Simulation summary

At the r²SCAN level, BaLa₂Fe (R3̄m, rhombohedral) shows a N(E) within ~0.2 eV of EF of 0.910 states/eV per atom, a mean carrier speed at the Fermi energy of 2.535 10⁵ m/s, an elastic constant C11 of 28.71 GPa, an elastic constant C12 of 21.61 GPa, an elastic constant C13 of 14.75 GPa and an elastic constant C33 of 23.93 GPa.

At the r²SCAN level, Sc2CoAs (Amm2) (+2.4% biaxial strain in the (010) plane, other dimensions held) shows a N(E) within ~0.2 eV of EF of 0.624 states/eV per atom, a mean carrier speed at the Fermi energy of 1.898 10⁵ m/s, an elastic strain energy of 15.50 meV atom⁻¹ and an average of the two in-plane principal stresses (tension taken as positive) of 5.758 GPa.

At the BEEF-vdW level, Sn₅Si₃ (P4̄m2, tetragonal) ([110]–[001] shear strain: +2.25%) shows a N(E) within ~0.2 eV of EF of 0.110 states/eV per atom.

According to HSE06, ZrNbCN (Pmma) (-0.5% biaxial strain in the (001) plane) has a N(E) within ~0.2 eV of EF of 0.154 states/eV per atom.

According to r²SCAN, Ta₃NbW₂Ag₂ (Pmm2, orthorhombic) has a N(E) within ~0.2 eV of EF of 0.803 states/eV per atom.

According to r²SCAN, TiNb₂Si₂ (P4/mbm, tetragonal) ((001)-plane biaxial strain: -2.25%, cell clamped out of plane) has a N(E) within ~0.2 eV of EF of 0.241 states/eV per atom, an elastic strain energy of 25.37 meV atom⁻¹ and an average of the two in-plane principal stresses (tension taken as positive) of -11.83 GPa.

At the PBEsol level, Lu₃O (R3̄c, rhombohedral) (in the Y₃O lattice) shows a N(E) within ~0.2 eV of EF of 1.002 states/eV per atom.

At the SOGGA level, Ba₂Ag₂Zn₄GaPb (C2, monoclinic) (-1.6% [010] uniaxial strain) shows a N(E) within ~0.2 eV of EF of 0.454 states/eV per atom, an elastic strain energy of 0.786 meV atom⁻¹ and a tension-positive uniaxial stress of -0.760 GPa.

At the LDA+SOC level, bcc niobium ([110]–[001] shear strain: +5.4%) shows a N(E) within ~0.2 eV of EF of 1.557 states/eV per atom and a mean carrier speed at the Fermi energy of 5.432 10⁵ m/s.

At the r²SCAN level, Zr₄Pt₂NiPd (Pm, monoclinic) (+1.6% (001) biaxial strain) shows a N(E) within ~0.2 eV of EF of 0.705 states/eV per atom, an elastic strain energy of 4.849 meV atom⁻¹ and an average of the two in-plane principal stresses (tension taken as positive) of 2.623 GPa.

At the r²SCAN level, Zr6HgZn (Pm-3) shows a N(E) within ~0.2 eV of EF of 0.861 states/eV per atom.

At the r²SCAN level, Ta3Mo2Rh (P4/mmm) shows a N(E) within ~0.2 eV of EF of 0.615 states/eV per atom.

According to PBEsol, V₂Pd₃Pt₃ (Fmmm, orthorhombic) has a N(E) within ~0.2 eV of EF of 1.105 states/eV per atom, a DOS spin polarization near EF of 81.66 %, a VRH shear modulus G of 110.4 GPa, an E_VRH of 287.7 GPa, a highest spin magnetic moment among all atomic sites of 1.326 Bohr magnetons and a polycrystalline Poisson's ratio ν (Hill average) of 0.303.

At the r²SCAN level, BaCoSn₃ (I4mm, tetragonal) shows a N(E) within ~0.2 eV of EF of 0.492 states/eV per atom.

At the rev-vdW-DF2 level, Ta₂Si (ditantalum silicide) (I4/mcm, tetragonal) (+1.6% [110] uniaxial strain) shows a N(E) within ~0.2 eV of EF of 0.555 states/eV per atom.

According to r²SCAN, MnP-type vanadium monosulfide (-0.8% [100] uniaxial strain) has a N(E) within ~0.2 eV of EF of 0.868 states/eV per atom.

At the r²SCAN level, HfPdPtAl (F4̄3m, cubic) shows a N(E) within ~0.2 eV of EF of 0.500 states/eV per atom and a mean carrier speed at the Fermi energy of 5.384 10⁵ m/s.

At the r²SCAN level, Mn₆PtAl (Pm3̄, cubic) shows a N(E) within ~0.2 eV of EF of 0.570 states/eV per atom, a DOS spin polarization near EF of -36.51 %, a VRH shear modulus G of 59.17 GPa, an E_VRH of 148.2 GPa, an elastic constant C11 of 212.0 GPa and an elastic constant C12 of 43.84 GPa.

At the rVV10 level, MnFe₇ (Fm3̄m, cubic) shows a N(E) within ~0.2 eV of EF of 1.607 states/eV per atom, a DOS spin polarization near EF of -25.57 % and a highest spin magnetic moment among all atomic sites of 2.668 Bohr magnetons.

At the AM05 level, Sr₄AuZn₃ (Pmm2, orthorhombic) ((001)-plane biaxial strain: -3%, cell clamped out of plane) shows a N(E) within ~0.2 eV of EF of 0.752 states/eV per atom.

According to SOGGA, ScTiMn₄ (P4/mmm, tetragonal) has a N(E) within ~0.2 eV of EF of 1.014 states/eV per atom, a DOS spin polarization near EF of 15.93 % and a highest spin magnetic moment among all atomic sites of 0.988 Bohr magnetons.

At the PBEsol level, LaIrGa₂ (Cmcm, orthorhombic) shows a N(E) within ~0.2 eV of EF of 0.656 states/eV per atom, a VRH shear modulus G of 25.47 GPa, an E_VRH of 70.64 GPa, a polycrystalline Poisson's ratio ν (Hill average) of 0.387, a vL (polycrystal) of 3.793 km/s and an aggregate shear-wave velocity VS of 1.630 km/s.

According to revTPSS, Pd₃Ag₂Sn (Cmmm, orthorhombic) has a N(E) within ~0.2 eV of EF of 0.281 states/eV per atom.

At the SOGGA11 level, CrVMoN₃ (P3m1, trigonal) (in the CrVZrN₃ lattice) (remark: doubtful) shows a N(E) within ~0.2 eV of EF of 0.691 states/eV per atom, a DOS spin polarization near EF of -25.70 % and a highest spin magnetic moment among all atomic sites of 2.297 Bohr magnetons.